First-principles data

Formula	Case	Functional	Remark	EB(Zr 3d5/2) (adsorbate-free surface E_vac = 0, calibrated to one experimental line) [eV]
hydroxylated monoclinic ZrO2(-111) surface (4.5 bridging OH/nm²)	surface Zr atom (bonded to 7 O, and to O of the adsorbate; 1.2 Å below the adsorbate-free surface's top heavy atom) beside intact adsorbed RuCpEt(CO)2, coverage 0.75 per nm²	r2SCAN ΔSCF on r2SCAN+rVV10 geometries	its lab check passed, but had no case like this; its calibration, in a metal, may not carry over; less sure for a transition metal in a compound	186.61